DFT results

the aqueous oxidation of the Si-Si bond of SiH2-SiH2 in the ring SiH2(SiH2)5 (a cluster model of amorphous silicon) by H2O2, 3 further explicit waters, etchant at 1 mol/L, multistep oxidation / PBE0-D3(BJ)/SMD//B3LYP-D4 (remark: this method missed its lab check) / ΔG of the reactant complex vs. separated reactants (25 °C): 29.5 kJ/mol / Gibbs free energy of the intermediate (adduct) relative to the separated reactants at 25 °C: 99.9 kJ/mol / ΔG(25 °C) for separated reactants → TS2 (Si–Si and O–O cleavage with Si–O formation and H transfer): 114.6 kJ/mol / relative Gibbs energy of the post-reaction complex (25 °C, separated reactants as zero): -429.3 kJ/mol
a-In–Ga–Zn–O with cation ratio In:Ga:Zn = 3:1:1, O atom (of a hydroxyl; neighbours Zn at 2.10 Å (which has 5 O), In at 2.21 Å (4 O), In at 2.30 Å (6 O); H at 0.968 Å; 0.97 Å from the defect) at interstitial H (charge -1; as a hydroxyl; nearest metals Zn at 2.4 Å, Zn at 2.7 Å, In at 2.7 Å, In at 2.9 Å and In at 2.9 Å) / r2SCAN (remark: not checked against measurements; a learned potential made the glass; metals trap two of the electrons, and in HSE06 such forms are almost never as stable as charge +1; includes a lasting rearrangement of the glass; without the cell's charged background, about 0.2 eV higher per unit of positive charge; with the core hole its sign may differ) / initial-state O 1s core-level binding energy shift relative to the O average in the defect-free film: 1.07 eV / initial-state ΔBE(O 1s) vs. the same atom without the defect: 1.19 eV
a-InZnO (In:Zn = 2:1), O atom (bonded to 3 In and 1 Zn at 2.03 to 2.31 Å), non-defective cell, melt-quench realization 4 / r2SCAN (remark: such values missed their lab check; a learned potential made the glass) / nuclear quadrupole coupling constant C_Q of ¹⁷O: 2.83 MHz / η_Q: 0.48
amorphous Ga-Zn oxide (Ga:Zn = 5:1), O atom (bonded to 3 Ga; to 2 Ga without the defect; 3.09 Å from the defect) at an O vacancy with one H 2.0 Å away (charge -1; as H on metal; the missing O was bonded to 3 Ga; the metals nearest to the vacant site are Ga at 1.2 Å, Ga at 1.5 Å, Ga at 2.9 Å, Ga at 3.3 Å and Ga at 3.5 Å) / r2SCAN (remark: not checked against measurements; a learned potential made the glass; metals trap two of the electrons; includes a lasting rearrangement of the glass; without the cell's charged background, about 0.2 eV higher per unit of positive charge; with the core hole its sign may differ) / initial-state O 1s core-level binding energy shift relative to the O average in the defect-free film: -0.53 eV / initial-state ΔBE(O 1s) vs. the same atom without the defect: -0.12 eV
hydroxylated anatase TiO₂(001) surface (4.7 terminal OH/nm²), Ti atom (in I3Ti; bonded to 3 I, and to 2 O of the surface) of the adsorbed product of the step O-H* + TiI4 → O-TiI3* + HI, surface coverage 0.78 nm⁻² / r2SCAN ΔSCF on r2SCAN+rVV10 geometries (remark: not checked against measurements; the real surface's full reconstruction is left out; the product may have lower forms; less sure for a transition metal in a compound) / core-level Ti 2p3/2 binding-energy shift (relative to Ti bonded to 4 I in gaseous titanium tetraiodide): -0.79 eV / initial-state part of the Ti 2p3/2 shift (relative to Ti bonded to 4 I in gaseous titanium tetraiodide): 0.01 eV / final-state (screening) part of the Ti 2p3/2 shift (relative to Ti bonded to 4 I in gaseous titanium tetraiodide): -0.80 eV
aqueous [Cd(C3H2O4)2(H2O)3]²⁻, octahedral, singlet, ligand bound by 3 carboxyl O; ligand, in any protonation state: malonate / B3LYP-D4/C-PCM with no outer waters / O–H bond length for the most positively charged H: 0.971 Å / zero-point vibrational energy (ZPVE): 472.3 kJ/mol / coordination number of cadmium: 6
manganese substituted for nickel at the (111) twin boundary in MnP-structured NiSi, 0.88 solutes per nm² of boundary / LDA / Mn impurity moment: 1.60 μ_B
(101) surface of α-cristobalite SiO₂ with a single-silanol density of 4.9 nm⁻², N atom (in C4H13N2OV; bonded to 2 C and V; one of 2 alike) of the adsorbed product of the step O-V(NMe2)3* + H2O → O-V(NMe2)2(OH)* + HNMe2 (earlier: V(NMe2)4 binds at O-H and loses NMe2 as HNMe2), surface coverage 0.61 nm⁻² / r2SCAN ΔSCF on r2SCAN+rVV10 geometries (remark: not checked against measurements; the product may have lower forms) / XPS chemical shift of N 1s vs. N bonded to 3 H in NH₃(g): -1.44 eV / initial-state component of the N 1s binding energy shift with respect to N coordinated by 3 H atoms in gaseous NH₃: 1.57 eV / final-state component ΔE_final of the N 1s shift from N bonded to 3 H in NH₃ gas: -3.01 eV
amorphous InGaZnO₄ surface carrying 6.9 × 10¹⁴ OH/cm², band of the bend of OH bonded to Ga and In (mixed with the bend of OH bonded to two Zn; the 3rd highest in wavenumber of 4 such; one mode per cell) at the reacting site before the step O-H* + O-WF5* → (O)2WF4* + HF (earlier: WF6 binds at O-H and loses F as HF), simulation cell of 1.2 nm² / r2SCAN+rVV10 (remark: not checked against measurements; one small patch, and a learned potential made the glass) / infrared intensity I_⊥ (per cell, field perpendicular to the surface plane): 0.6 km/mol
aqueous-phase reaction of HF and H₃O⁺ with the Si cluster model SiF₃-SiH₃ that breaks the Si–Si bond, associative reaction path, 1 M etchant as a preformed complex, 3 added explicit waters / LC-ωPBE-D3(BJ)/SMD//B3LYP-D4 (remark: this method missed its lab check) / ΔG of the reactant complex vs. separated reactants (25 °C): 32.0 kJ/mol / activation free energy ΔG‡ from the isolated reactants to TS1 at 25 °C (H transfer with formation of the Si-F bond): 40.0 kJ/mol / Gibbs free energy of the intermediate (adduct) relative to the separated reactants at 25 °C: 42.0 kJ/mol / Gibbs energy ΔG of the second TS (silicon–silicon bond cleavage and hydrogen transfer) relative to the separate reactants at 25 °C: 157.6 kJ/mol / relative Gibbs energy of the post-reaction complex (25 °C, separated reactants as zero): -69.5 kJ/mol
free-standing (112) slab of tetragonal (P42/nmc) HfO₂ with 8 cation layers, both surfaces with 3 × (2 F in place of one O) per 36 Å² cell each, indexed to a 3.6 Å × 3.6 Å × 5.2 Å cell / one-shot HSE06 on r2SCAN+rVV10 orbitals and geometries (remark: this method missed its lab check; it may have no barrier to the lower form; only metastable; the k-mesh can miss a band edge) / depth of the bulk valence band maximum below the higher of the two surface vacuum levels: 10.82 eV / bulk-referenced ionization potential on the side with the lower vacuum level: 10.77 eV
hydroxylated α-Al₂O₃(0001) surface bearing 15.3 bridging OH per nm², reaction O-Ti(OiPr)3* + H2O → O-Ti(OH)(OiPr)2* + iPrOH (co-reactant's ligand exchange; following O-H* + Ti(OiPr)4 → O-Ti(OiPr)3* + iPrOH; the grafted Ti is bonded to one O and two OH of the surface), simulation cell of area 1.37 nm² / r2SCAN+rVV10 (remark: this method missed its lab check on barriers) / reaction barrier with respect to the adsorbed initial state: 1.08 eV / ΔE_TS (vs. separated reactants): 0.26 eV / backward activation energy from the adsorbed product complex: 0.65 eV / overall barrier for reaction and desorption, taken as the largest uphill energy difference from any earlier to any later state: 1.14 eV